MgY2Au (110) (P4/mmm), 7.8 Å film
functional: DFT (PBEsol)
surface formation energy: 1.10 J m⁻²

CrRh2Te4 (C2/m), (001) surface, 5.9 Å film
functional: DFT (PBEsol)
surface formation energy: 1.11 J m⁻²

Y4AuAl3 (110) (P4/mmm), 5.0 Å film
functional: DFT (PBEsol)
surface formation energy: 1.17 J m⁻²

CoRhF6 (11-20) (R-3), 7.4 Å film
functional: DFT (PBEsol)
surface formation energy: 0.83 J m⁻²

Pb3CdSnTe5 (Cm), (010) surface, 9.0 Å film
functional: r2SCAN+SOC
remark: doubtful: it includes the strain energy of another functional's geometry
surface formation energy: 0.17 J m⁻²

NbWGe4 (110) (C2/m), 12.4 Å film
functional: WC
remark: doubtful: it includes the strain energy of another functional's geometry
surface formation energy: 1.82 J m⁻²

Zr4CrZn3 (110) (P4/mmm), 9.3 Å film
functional: MACE-MPA-0 (machine-learned potential)
surface formation energy: 1.62 J m⁻²

LaIrRhSnP (P4/nmm), (100) surface, 8.2 Å film
functional: HSE12
remark: doubtful: it includes the strain energy of another functional's geometry
surface formation energy: 1.13 J m⁻²